DFT results

Al₂CoFe (Fm3̄m), under 15 GPa
functional: BEEF-vdW
volume: 10.9 Å³ per atom